First-principles data

Q: What does r²SCAN+U give for the (13-1) surface of ZnMnSi2O6 in C2/c?
A: The E_surf is 1.1 J/m².

Task: estimate the r²SCAN result for Mg2HfSn(SO4)6 in R3.
Answer: ΔH_f -1.9 eV atom⁻¹

Q: What does r²SCAN+rVV10 give for Cu2ZnGeS4 in Pc?
A: The magnetic moment is 0.0 μB per atom.

Task: estimate the r²SCAN result for KAlSi3O8 in P-1.
Answer: shear modulus G 31 GPa and Young's modulus E 80 GPa
In experiments on it, the shear modulus is 28.1 GPa (microcline, 298 K, isotropic aggregate). In experiments on KAlSi3O8 (orthoclase, C2/m), the Young's modulus is 63.6 GPa (isotropic mean value for mineral).

Task: estimate the r²SCAN+U result for the (111) surface of MgVO3 in Cmcm.
Answer: adsorption energy of H2O at a cation site -0.84 eV, adsorption energy of CO at a cation site -0.35 eV and CO adsorption energy minus H2O adsorption energy on a metal/metalloid cation 0.50 eV

Task: estimate the DD-r²SCANH with spin-orbit coupling result for defect chalcopyrite CdGa2Se4.
Answer: calculated band gap 2.7 eV
Experiment gives it a band gap of 2.43 eV (defect chalcopyrite, 298 K).

Q: What does HSE06 give for stannite Ag2ZnSnS4?
A: The calculated smallest valence-to-conduction band separation at the same k-point is 1.40 eV, the calculated band gap with SOC is 1.39 eV, the theoretical density is 4.72 g/cm3 and the E_compound − E_competing phases is 19 meV/atom.
In the lab, Ag2ZnSnS4 (pirquitasite, I-4) shows a density of 4.822 g/cm³ (X-ray density, natural mineral).

Q: What does r²SCAN give for TaV2W2Si10 in C2?
A: The theoretical density is 7.79 g/cm3, the E_compound − E_competing phases is 27 meV/atom, the crystal binding energy relative to isolated atoms is 5.70 eV atom⁻¹ and the electronic density of states at the Fermi level N(E_F) is 0.31 per eV per atom.

Q: What does r²SCAN give for Ga4SnSb2Se in I-42m?
A: The volume per atom is 28 Å^3/atom.

Task: estimate the HSE06+D3 result for Ba3Ga4O9 in P-1.
Answer: volume per atom 16 Å^3/atom

Task: estimate the r²SCAN result for Y3Ni19B10O in Cm (NSP calculation).
Answer: theoretical density 7.55 g/cm3, crystal binding energy relative to isolated atoms 5.49 eV atom⁻¹ and electronic density of states at the Fermi level N(E_F) 0.50 per eV per atom

Task: estimate the r²SCAN result for the (100) surface of Ir3Sn4 in Pnma.
Answer: E_surf 0.9 J/m²